Simulation summary

According to r²SCAN+D3(BJ)+SOC, the AuRu2Y3(110) surface [P4/mmm, tetragonal] (9.6 Å film) has a near-Fermi-level density of states (DOS, window half-width ≈ 0.2 eV) of 0.738 states/eV per atom.

At the WC level, Y3Au2Zn [P4/mmm] shows a near-Fermi-level density of states (DOS, window half-width ≈ 0.2 eV) of 0.706 states/eV per atom.

At the LDA level, the Sn2Mg(110) surface [C2/m, monoclinic] (9.2 Å film) shows a near-Fermi-level density of states (DOS, window half-width ≈ 0.2 eV) of 0.503 states/eV per atom.

At the MS1 level, a sheet of HfZr2NbS8 [C2/m] (1 layer) shows a near-Fermi-level density of states (DOS, window half-width ≈ 0.2 eV) of 0.315 states/eV per atom.

According to HSE06, the CoRuSc6(100) surface [I4/mmm, tetragonal] (11.1 Å film) has a near-Fermi-level density of states (DOS, window half-width ≈ 0.2 eV) of 0.496 states/eV per atom, a degree of spin polarisation around EF of 48.99 % and a largest local spin magnetic moment μ_spin of 1.657 Bohr magnetons.

At the PBEsol level, the Ga2Cu3Au6(100) surface [P-1, triclinic] (13.7 Å film) (remark: doubtful: the cells may differ in a second way, such as a distortion that only some of them made, so their differences needn't come from the stated change) shows a near-Fermi-level density of states (DOS, window half-width ≈ 0.2 eV) of 0.352 states/eV per atom.

At the optPBE-vdW level, the PdRh5(110) surface [P4/mmm, tetragonal] (5.7 Å film) (remark: doubtful) shows a near-Fermi-level density of states (DOS, window half-width ≈ 0.2 eV) of 1.697 states/eV per atom.

At the r²SCAN+SOC level, the Au4Pd3Y(100) surface [Immm, orthorhombic] (7.9 Å film) shows a near-Fermi-level density of states (DOS, window half-width ≈ 0.2 eV) of 0.376 states/eV per atom.

At the r²SCAN+rVV10 level, the (11-20) surface of ZnIr2Sn2 [P-3m1] (8.7 Å film) shows a near-Fermi-level density of states (DOS, window half-width ≈ 0.2 eV) of 0.462 states/eV per atom.

At the vdW-DF2 level, the CuAsSe(100) surface [Pnma, orthorhombic] (5.8 Å film) shows a near-Fermi-level density of states (DOS, window half-width ≈ 0.2 eV) of 0.094 states/eV per atom.

According to r2SCAN, the (11-20) surface of Ba2PtAl [R3m] (8.9 Å film) has a near-Fermi-level density of states (DOS, window half-width ≈ 0.2 eV) of 0.787 states/eV per atom.

At the HISS+SOC level, Sc5Se4S [I4/m, tetragonal] shows a near-Fermi-level density of states (DOS, window half-width ≈ 0.2 eV) of 0.284 states/eV per atom.

According to r2SCAN, the PdTiZr(100) surface [P4/nmm, tetragonal] (7.9 Å film) (remark: doubtful: the average over energy may be far from the value at the Fermi level itself, and can even change the other way) has a near-Fermi-level density of states (DOS, window half-width ≈ 0.2 eV) of 0.927 states/eV per atom.

At the MS-B86bl level, a (10-10) film of Hf2Ni4ZnGa (about 10 Å thick) shows a near-Fermi-level density of states (DOS, window half-width ≈ 0.2 eV) of 0.563 states/eV per atom.

At the PBEsol level, Ni8Pt [I4/mmm, tetragonal] shows a near-Fermi-level density of states (DOS, window half-width ≈ 0.2 eV) of 1.639 states/eV per atom, a degree of spin polarisation around EF of -74.77 %, a G_VRH of 104.6 GPa, an isotropic Young's modulus in the Voigt–Reuss–Hill (VRH) scheme of 273.2 GPa, an elastic stiffness c11 of 402.2 GPa and an elastic stiffness c12 of 113.2 GPa.

According to SOGGA, the Ni2RuY3(110) surface [P4/mmm, tetragonal] (9.4 Å film) has a near-Fermi-level density of states (DOS, window half-width ≈ 0.2 eV) of 0.668 states/eV per atom.

According to PBEsol, the Hf2Te(100) surface [C2/m, monoclinic] (22.6 Å film) has a near-Fermi-level density of states (DOS, window half-width ≈ 0.2 eV) of 0.768 states/eV per atom.

At the SG4 level, a (010) film of In3Rh2Ir (about 13 Å thick ({110} on the underlying cubic axes), with Zn for the outermost In) shows a near-Fermi-level density of states (DOS, window half-width ≈ 0.2 eV) of 0.456 states/eV per atom.

At the HSE06 level, the MoW2Ge3Si3(110) surface [I4mm, tetragonal] (9.2 Å film) shows a near-Fermi-level density of states (DOS, window half-width ≈ 0.2 eV) of 0.360 states/eV per atom.

At the r²SCAN-L level, Pd2BaSb2 [P4/nmm, tetragonal] shows a near-Fermi-level density of states (DOS, window half-width ≈ 0.2 eV) of 0.539 states/eV per atom.

At the HSE06 level, the Zn3LaSi(100) surface [I4mm, tetragonal] (8.3 Å film) shows a near-Fermi-level density of states (DOS, window half-width ≈ 0.2 eV) of 0.497 states/eV per atom.

According to HSE06, platinum (Pt) [I4/mmm, tetragonal] has a near-Fermi-level density of states (DOS, window half-width ≈ 0.2 eV) of 0.896 states/eV per atom and an average Fermi velocity of 8.049 10⁵ m/s.

According to PBEsol, the (11-20) surface of Ni2In3 [P-3m1] (4.4 Å film) (remark: doubtful) has a near-Fermi-level density of states (DOS, window half-width ≈ 0.2 eV) of 0.604 states/eV per atom.

According to PBEsol, the (100) surface of Zr3TiN4 [I4/mmm] (11.2 Å film) has a near-Fermi-level density of states (DOS, window half-width ≈ 0.2 eV) of 0.383 states/eV per atom.

According to r2SCAN, a (001) film of Au3Pd4 (about 10 Å thick ({110} on the underlying cubic axes)) has a near-Fermi-level density of states (DOS, window half-width ≈ 0.2 eV) of 1.036 states/eV per atom.

At the HSE06 level, a (100) film of AlZn2Y2 (about 10 Å thick (on the ordered crystal's own axes)) shows a near-Fermi-level density of states (DOS, window half-width ≈ 0.2 eV) of 0.748 states/eV per atom.

At the HSE06 level, the Pt2BaSb2(110) surface [C2/m, monoclinic] (4.8 Å film) shows a near-Fermi-level density of states (DOS, window half-width ≈ 0.2 eV) of 0.392 states/eV per atom.

According to r2SCAN, the Al4FeY(001) surface [Pmma, orthorhombic] (20.0 Å film) has a near-Fermi-level density of states (DOS, window half-width ≈ 0.2 eV) of 0.493 states/eV per atom.

At the r2SCAN level, the ZnAgSc4(110) surface [P4/mmm, tetragonal] (9.2 Å film) shows a near-Fermi-level density of states (DOS, window half-width ≈ 0.2 eV) of 1.219 states/eV per atom.

According to PBEsol, a (001) film of HfIn2 (about 13 Å thick, with Al for the outermost In) has a near-Fermi-level density of states (DOS, window half-width ≈ 0.2 eV) of 0.418 states/eV per atom.

According to r2SCAN, a (100) film of Cu4Mg2Ca (about 8 Å thick (on the ordered crystal's own axes), with Ag for the outermost Cu) (remark: doubtful) has a near-Fermi-level density of states (DOS, window half-width ≈ 0.2 eV) of 0.299 states/eV per atom.

According to PBEsol, the CuScMg2(100) surface [I4/mmm, tetragonal] (6.7 Å film) (remark: doubtful) has a near-Fermi-level density of states (DOS, window half-width ≈ 0.2 eV) of 0.722 states/eV per atom.